DFT results

With transition-state theory on r2SCAN+rVV10, we obtain for MoCl5 adsorbed on a full inhibitor layer of benzenethiol (bound by PhSH → C6H5S* + ½ H2; 2.0 per nm²) on clean (110) surface of tungsten (10 Pa gas pressure, 1.48 nm² cell) (remark: not checked against measurements; the inhibitors move aside, over an unknown barrier; with estimated vibrations) a lg θ_eq for molecular adsorption at 400 °C, with no reactions considered of 0.0. Calculations on the reaction Co(C5H5)* + H2 → CoH* + CpH on amorphous SiO2 with 4.1 OH per nm², carrying the product of O-H* + CoCp2 → O-Co(C5H5)* + CpH (1.45 nm² cell) with rev-vdW-DF2//r2SCAN+rVV10 (remark: not checked against measurements; a spin crossing wasn't calculated; one patch of a glass that a learned potential made; the precursor's own reaction is doubtful; the slab has a lower form) yield an activation energy from the adsorbed state of 0.71 eV and an E_TS relative to the separated reactants of -0.17 eV. Calculations on the reaction SiC4H11* → C4H9* + SiH* + H* at a full inhibitor layer of butylsilane (bound by SiH3(nBu) → SiC4H11* + ½ H2; 6.1 per nm²) on bare Cu(111) (1.48 nm² cell) with r2SCAN+rVV10 (remark: this method missed its lab check on layers' densities and losses; other bonds change too; the products may lie far above their lowest places) yield a reaction energy ΔE, products in the adsorbed state of 1.53 eV. With transition-state theory on optB88-vdW//r2SCAN+rVV10, we obtain for the reaction [C2H5S]* + Ru(EtCp)2 → EtCp* + [C2H5S]Ru(EtCp) (Ru(EtCp)2 = bis(ethylcyclopentadienyl)ruthenium) at a full inhibitor layer of ethanethiol (bound by EtSH → C2H5S* + ½ H2; 5.0 per nm²) on clean TiN(100) surface (10 Pa gas pressure, 1.78 nm² cell) (remark: not checked against measurements; a higher saddle may lie on the way; no saddle was found; the products lie above the transition state; with estimated vibrations) a log10 of the reactive sticking coefficient at 250 °C of -34.4. With optB88-vdW//r2SCAN+rVV10, we obtain for dichlorodimethylsilane adsorbed on a-HfO2 (6.7 OH/nm²) (1.19 nm² supercell) (remark: not checked against measurements; includes a rearrangement of the surface; one patch of a glass that a learned potential made; the adsorbed molecule has a nearly broken bond) an adsorption energy for molecular (undissociated) adsorption, negative if favorable of -0.83 eV. With transition-state theory on rev-vdW-DF2//r2SCAN+rVV10, we obtain for the reaction O-H* + MoO2Cl2 → O-MoO2Cl* + HCl at a full inhibitor layer of ethanol (bound by EtOH + OH* → C2H5O* + H2O; 3.4 per nm²), less one molecule per cell, on amorphous MoO3 surface bearing 4.1 OH groups per square nanometer, a model of the native oxide on Mo metal (10 Pa gas pressure, 1.46 nm² cell) (remark: not checked against measurements; from a constrained structure, not a true saddle; one patch of a glass that a learned potential made; with estimated vibrations) a log10 of the rate constant from the adsorbed state in s⁻¹ at 400 °C of 7.8. With HSE06-D3(BJ)//r2SCAN+rVV10, we obtain for the reaction Ru(chd)(cymene·H)* + H2 → Ru(cymene·H)(H2)* + chd on amorphous WO3 with 4.1 OH per nm² (a model of tungsten's native oxide), carrying the product of O-H* + Ru(cymene)(chd) → O-Ru(chd)(cymene·H)* (1.46 nm² supercell) (remark: not checked against measurements; one patch of a glass that a learned potential made) a reaction energy to the fully separated products, referenced to the separated reactants of 0.81 eV. With transition-state theory on optB88-vdW//r2SCAN+rVV10, we obtain for the reaction Ta(NMe2)5 → Ta(NMe2)4* + NMe2* (Ta(NMe2)5 = pentakis(dimethylamido)tantalum) at a full inhibitor layer of bis(dimethylamino)dimethylsilane (bound by SiMe2(NMe2)2 → SiC6H17N2* + ½ H2; 1.9 per nm²), less one molecule per cell, on clean (0001) surface of ruthenium (10 Pa gas pressure, 1.57 nm² cell) (remark: not checked against measurements; from a constrained structure, not a true saddle; the inhibitors move aside, over an unknown barrier; the top may be a constrained point on the way into the layer; with estimated vibrations) a log10 of the site-normalized net reaction rate in s⁻¹ at 150 °C, with competing channels neglected of -11.3, a log10 of the site-normalized net reaction rate in s⁻¹ at 250 °C, with competing channels neglected of -10.3 and a log10 of the site-normalized net reaction rate in s⁻¹ at 350 °C, with competing channels neglected of -10.4. Calculations on the reaction MoF6 → MoF4* + F* + F* at a full inhibitor layer of bis(dimethylamino)dimethylsilane (bound by SiMe2(NMe2)2 → SiC6H17N2* + ½ H2; 2.0 per nm²) on clean (110) surface of molybdenum (10 Pa gas pressure, 1.54 nm² cell) with transition-state theory on rev-vdW-DF2//r2SCAN+rVV10 (remark: not checked against measurements; an upper limit; the inhibitors move aside, over an unknown barrier; with estimated vibrations) yield a log10 of the reactive sticking coefficient at 400 °C of 0.0. Calculations on the reaction O-H* + InCp → O-In* + CpH (InCp = (cyclopentadienyl)indium) at a full inhibitor layer of (dimethylamino)trimethylsilane (bound by SiMe3(NMe2) + H* → SiC3H9* + C2H7N; 2.7 per nm²), less one molecule per cell, on a-Al2O3 (7.2 OH/nm²) (1.11 nm² supercell) with r2SCAN+rVV10 (remark: not checked against measurements; one patch of a glass that a learned potential made; the slab has a lower form) yield an E_TS relative to the separated reactants of -0.02 eV, an activation energy from the adsorbed state of 0.85 eV, an inhibitor-induced shift in transition-state energy (inhibited minus uninhibited surface, each at its best site) of 0.12 eV, a reaction energy from the separated reactants to the adsorbed products of -1.15 eV and a reaction energy to the fully separated products, referenced to the separated reactants of -0.55 eV. With transition-state theory on r2SCAN+rVV10, we obtain for the reaction MoOCl4 → MoOCl3* + Cl* on bare NiAl(110) (0.92 nm² cell, gas at 10 Pa) (remark: this method missed its lab check on sticking probabilities; the product can fall back, so it assumes a further step that takes 1 s) a log10 of the site-normalized net reaction rate in s⁻¹ at 150 °C, with competing channels neglected of 3.1, a log10 of the site-normalized net reaction rate in s⁻¹ at 250 °C, with competing channels neglected of 2.5, a log10 of the site-normalized net reaction rate in s⁻¹ at 350 °C, with competing channels neglected of 2.0 and a log10 of the site-normalized net reaction rate in s⁻¹ at 450 °C, with competing channels neglected of 1.7. With rev-vdW-DF2//r2SCAN+rVV10, we obtain for the reaction N-[C6H12BO2]* + Ru(EtCp)2 → N-Ru(EtCp)* + [C6H12BO2]EtCp (Ru(EtCp)2 = bis(ethylcyclopentadienyl)ruthenium) at a full inhibitor layer of pinacolborane (bound by HBpin + H* → BC6H12O2* + H2; 1.7 per nm²) on a-Si3N4 with an areal density of 4.3 per nm² for NH2 and 4.3 per nm² for NH (1.16 nm² supercell) (remark: not checked against measurements; from a constrained structure, not a true saddle; its edge-sharing tetrahedra may be unusually reactive; one patch of a glass that a learned potential made; the slab has a lower form) an E_TS relative to the separated reactants of 5.55 eV and an activation energy from the adsorbed state of 6.19 eV. Calculations on the reaction Ru(cymene)(chd·H)* + H2 → Ru(chd·H)(H2)* + cymene (with the co-reactant's H-H bond parted) on amorphous TiO2 with 4.1 OH per nm², carrying the product of O-H* + Ru(cymene)(chd) → O-Ru(cymene)(chd·H)* (1.46 nm² cell, gas at 10 Pa) with transition-state theory on optB88-vdW//r2SCAN+rVV10 (remark: not checked against measurements; a lower path may exist; an approximate top, which may be no true saddle; one patch of a glass that a learned potential made; with estimated vibrations) yield a log10 of the site-normalized net reaction rate in s⁻¹ at 150 °C, with competing channels neglected of -15.1, a log10 of the site-normalized net reaction rate in s⁻¹ at 250 °C, with competing channels neglected of -11.6, a log10 of the site-normalized net reaction rate in s⁻¹ at 350 °C, with competing channels neglected of -9.2 and a log10 of the site-normalized net reaction rate in s⁻¹ at 450 °C, with competing channels neglected of -7.4. Calculations on the reaction O-H* + HfCl4 → O-HfCl3* + HCl at a full inhibitor layer of butanethiol (bound by BuSH + OH* → C4H9S* + H2O; 5.5 per nm²), less one molecule per cell, on hydroxylated (0001) surface of wurtzite ZnO with 5.6 bridging OH groups per nm² (1.44 nm² supercell) with ωB97M-V//r2SCAN+rVV10 (remark: not checked against measurements; from a constrained structure, not a true saddle; the polar slab has an unscreened field; the top may be a constrained point on the way into the layer) yield an E_TS relative to the separated reactants of -0.45 eV and an inhibitor-induced shift in transition-state energy (inhibited minus uninhibited surface, each at its best site) of 2.46 eV. With r2SCAN+rVV10, we obtain for the reaction Ru(cymene)(chd) → C16H21Ru* + H* (by C-H scission; Ru(cymene)(chd) = (1,3-cyclohexadiene)(p-cymene)ruthenium) on bare Pt(111) (1.07 nm² cell) (remark: crowded by its periodic images; its electronic state is in doubt) a C–H separation at the saddle point for the bond that breaks of 1.38 angstrom, a lower bound on the imaginary frequency along the reaction coordinate at the transition state of 292 cm⁻¹ and a ZPE correction to the transition-state energy, relative to the separated reactants of -0.22 eV.